* Cu3Ru5Ti6 [#123]: DFT (PBE) lowest plasma frequency of any direction 2.44 eV, highest plasma frequency of any direction 3.35 eV, root-mean-square Fermi velocity 3.00 10⁵ m/s, resistivity times mean free path 18.1 10⁻¹⁶ Ω m², resistivity times mean free path, along the best axis 15.5 10⁻¹⁶ Ω m², resistivity times mean free path, along the worst axis 27.0 10⁻¹⁶ Ω m²
* YAuIn [P-62m]: DFT (r2SCAN) lowest plasma frequency of any direction 1.73 eV, highest plasma frequency of any direction 5.29 eV, root-mean-square Fermi velocity 5.59 10⁵ m/s, resistivity times mean free path 25.5 10⁻¹⁶ Ω m², resistivity times mean free path, along the best axis 10.9 10⁻¹⁶ Ω m², resistivity times mean free path, along the worst axis 76.5 10⁻¹⁶ Ω m²